Calculated properties

Formula & Space group & Case & Functional & Remark & Result & observed \\
\hline
orthorhombic tridymite (SiO2) & C2221 & (110) surface, 4.4 Å film & DFT (PBE) & - & average nearest-neighbor distance ⟨d_NN⟩ 1.648 Å; height difference between the highest and lowest nuclei in the film 2.292 Å; shortest interatomic distance 1.628 Å & - \\
monoclinic yttrium niobate (001) surface & P2/c & 5.3 Å thick film & MACE-MPA-0 (machine-learned potential) & - & surface energy γ 0.75 J/m² & - \\
spinel cadmium aluminate & - & Ga_Cd defect, 1 of 8 replaced & DFT-LDA & doubtful: it includes the strain energy of another functional's geometry & substitutional energy -0.26 eV & - \\
trigonal AlGa₂N₃ & P3m1 & C_N defect (site 5 of 6), x_C = 5.56% & PBE0 & doubtful: the moment doesn't fit the electron count, so bands are partly filled on this k-mesh & total spin moment m_s of the cell 0.556 μ_B; maximum spin magnetic moment on a single atom 0.154 μ_B & - \\
trigonal AlGaNP (112̄0) surface & P3m1 & 5.3 Å thick film & DFT (PBEsol) & - & electron affinity (EA) 4.42 eV & - \\
beta-AgMgSb & P4/nmm & (100) surface, 11.1 Å film & PBE+D3 & doubtful: it includes the strain energy of another functional's geometry & surface energy γ 0.74 J/m² & - \\
Ge3C & P-6m2 & (11-20) surface, 5.5 Å film & revPBE & doubtful & DOS near E_F (about ±0.2 eV) 0.214 states/eV per atom & - \\
rhombohedral SSb₂SeTe & R3m & two-dimensional (2D) nanosheet, 1 ML & HSE06@PBE & doubtful & electron affinity (EA) 4.71 eV & - \\
AlVN2H & P-6m2 & under +2% of biaxial strain in the (0001) plane (on the ordered crystal's own axes) & DFT (PBEsol) & - & lattice parameter along the a axis 2.967 Å; lattice parameter c 5.984 Å & - \\
monoclinic ordered Ga₀.₄Al₀.₆P₀.₄As₀.₆ & Cm & - & DFT (PBEsol) & - & min. optical phonon freq. at Γ (imag. as negative) 82.76 cm^-1 & - \\
cubic copper & Fm3̄m & v_Cu× defect, supercell size: 27 atoms, reference: pure elements & DFT (PBE) & - & energy of formation 0.95 eV & Cu (Fm-3m): vacancy formation energy = 1.28 eV (monovacancy) \\
CoPd2Ni3 & Amm2 & - & MACE-MPA-0 (machine-learned potential) & without LO-TO splitting & highest Γ-point phonon frequency 239 cm^-1 & - \\
orthorhombic CoNiSi₈Ti₂ & Cmmm & Niᵢ× defect, supercell size: 24 atoms, reference: pure elements & DFT (PBE) & - & energy of formation -0.34 eV & - \\
Ti3ZrO8 & Pmm2 & neutral Zr vacancy, 48-atom cell & PBEsol0 & - & calculated widest band gap in the vicinity of the Fermi level 4.420 eV; calculated energy of the lowest unoccupied state relative to the highest occupied state 4.420 eV & - \\
hexagonal N₃Ta₂V & P6̄ & - & optB88-vdW & doubtful & DOS near E_F (about ±0.4 eV) 0.299 states/eV per atom & - \\
tetragonal ordered Mg₀.₅Zn₀.₅F₂ (100) surface & P4̄2₁m & 4.7 Å thick film & SevenNet-l3i5 (machine-learned potential) & - & surface energy γ 0.54 J/m² & - \\
Hf2ZrTiS8 & P2/m & sheet, 2 layers & HSE06 hybrid DFT & - & calculated minimum direct energy gap 1.532 eV & - \\
trigonal PtSSe & P3̄m1 & Hᵢ× defect, 24-site supercell & vdW-DF-C09 & - & DOS near E_F (about ±0.4 eV) 0.239 states/eV per atom & - \\
D019 Mg₀.₂₅Cd₀.₇₅ & - & Li_Cd defect, 1 of 18 replaced & DFT (PBEsol) & - & lattice parameter along the a axis 6.191 Å; lattice parameter c 4.910 Å; mean dopant–neighbour distance over the 12 closest atoms 3.031 Å; relative variation of the volume per atom -1.349 % & - \\
tetragonal Al₂CuRh & P4/mmm & Hg_Al defect, 1 of 16 replaced & DFT (PBEsol) & - & lattice parameter along the a axis 2.974 Å; lattice parameter c 5.999 Å; mean dopant–neighbour distance over the 8 closest atoms 2.708 Å; relative variation of the volume per atom 1.643 % & - \\
HfZrO4 & Pmmn & (100) surface, 7.1 Å film & DFT-LDA & - & surface energy γ 1.41 J/m² & - \\
orthorhombic ScSi₂V (100) surface & Pmn2₁ & 5.4 Å thick film & DFT (PBE) & - & calculated electronic band gap 0.00 eV & - \\
rhombohedral GaMgO₄Sc & R3m & In_Mg defect, 1 of 4 replaced & MACE-MPA-0 (machine-learned potential) & - & substitutional energy 3.27 eV & - \\
fcc silver (111) surface & - & 9.4 Å thick film & PBE+D3 & - & DOS near E_F (about ±0.2 eV) 0.300 states/eV per atom & - \\